TiNbGeC (space group P-6m2); r2SCAN; formation energy -0.8 eV per atom
NbRu$_3$Co$_2$ (space group P$\bar{6}$m2); SevenNet-0 (machine-learned potential); formation energy 0.1 eV per atom
Ca$_2$Ag$_3$La (space group P4/mmm); LDA; formation energy -0.3 eV per atom
LaCo$_2$Ge$_2$ (space group I4/mmm); WC; formation energy -0.6 eV per atom